Relaxed structures from a DFT study of the aqueous oxidation of the Si-H bond of Si(OSiH3)(SiH3)2-H (a cluster model of silicon's native oxide) by peracetic acid with HF; 3 further explicit waters, its parts already together

They can include metastable forms and fragments. Learned potentials proposed many of the starting structures.

The reactants' complex (2 C, 1 F, 21 H, 7 O and 4 Si atoms, singlet), relaxed in B3LYP-D4 in a continuum of water:
35
pbc="F F F"
Si -1.759 2.755 0.817
O -0.948 2.001 -0.419
Si -1.359 1.176 -1.823
Si -2.919 -0.535 -1.373
Si 0.573 0.326 -2.867
H -1.987 2.187 -2.724
O -0.054 -0.732 0.119
O 0.127 -2.139 -0.037
C 1.413 -2.524 0.096
C 1.562 -3.981 -0.213
O 2.314 -1.769 0.403
F 1.047 0.738 3.586
O 1.766 2.685 0.07
O 2.466 0.668 1.684
O -1.013 -0.625 2.529
H -0.769 3.05 1.874
H -2.822 1.864 1.338
H -2.369 4.011 0.319
H -2.39 -1.845 -1.833
H -3.208 -0.62 0.081
H -4.204 -0.289 -2.084
H 0.666 -1.147 -2.716
H 0.523 0.635 -4.323
H 1.8 0.946 -2.303
H 0.858 2.45 -0.21
H 0.594 -4.498 -0.232
H 2.231 -4.435 0.531
H 2.037 -4.067 -1.204
H -0.466 -0.675 1.046
H 2.227 1.413 1.064
H 1.684 0.71 2.732
H 2.308 -0.168 1.184
H 2.289 2.675 -0.747
H -0.355 -0.082 3.021
H -1.86 -0.161 2.615

The products' complex (2 C, 1 F, 21 H, 7 O and 4 Si atoms, singlet), relaxed in B3LYP-D4 in a continuum of water:
35
pbc="F F F"
Si -1.76 -1.725 -1.208
O -0.683 -0.48 -1.292
Si -0.454 1.153 -1.263
Si -2.231 2.203 -2.393
Si 1.674 1.593 -2.184
H 0.226 1.599 0.906
O -0.552 1.711 0.298
O 0.787 -2.104 1.078
C 1.649 -1.792 0.257
C 2.081 -2.686 -0.865
O 2.28 -0.634 0.277
F 0.696 0.438 4.293
O -2.47 0.665 1.982
O 1.559 1.284 1.932
O -0.69 -1.007 3.053
H -1.078 -2.958 -1.659
H -2.91 -1.434 -2.101
H -2.253 -1.895 0.177
H -2.308 1.723 -3.799
H -3.527 1.907 -1.723
H -2.032 3.677 -2.41
H 2.623 2.086 -1.152
H 2.238 0.381 -2.831
H 1.543 2.651 -3.224
H -1.879 1.099 1.323
H 3.172 -2.827 -0.827
H 1.847 -2.193 -1.822
H 1.569 -3.653 -0.809
H -0.132 -1.35 2.308
H 2.24 1.973 1.97
H -3.159 0.23 1.458
H 1.32 1.067 2.867
H 1.975 -0.011 1.006
H -1.4 -0.437 2.636
H 0.037 -0.249 3.742

An intermediate (2 C, 1 F, 21 H, 7 O and 4 Si atoms, singlet), relaxed in B3LYP-D4 in a continuum of water:
35
pbc="F F F"
Si -2.344 2.807 0.214
O -1.216 1.577 0.212
Si -1.03 0.504 -1.13
Si -2.551 -1.261 -1.419
Si 0.774 0.775 -2.605
H -1.923 1.423 -2.016
O 0.064 -0.46 0.191
O 0.474 -1.69 -0.413
C 1.767 -1.985 -0.227
C 2.12 -3.279 -0.894
O 2.546 -1.286 0.398
F 0.026 0.372 3.94
O 0.582 2.003 2.039
O 2.763 1.356 0.986
O -0.986 -1.169 2.471
H -2.301 3.376 1.582
H -3.698 2.279 -0.065
H -1.998 3.86 -0.768
H -3.889 -0.825 -0.922
H -2.709 -1.517 -2.881
H -2.253 -2.564 -0.764
H 0.299 0.556 -4.002
H 1.24 2.191 -2.528
H 1.974 -0.082 -2.401
H -0.122 1.781 1.341
H 1.235 -3.802 -1.274
H 2.66 -3.911 -0.174
H 2.802 -3.052 -1.729
H -0.606 -0.927 1.565
H 2.895 1.847 0.159
H 0.414 1.406 2.831
H 2.639 0.412 0.72
H 1.508 1.748 1.613
H -0.713 -2.084 2.65
H -0.443 -0.38 3.3
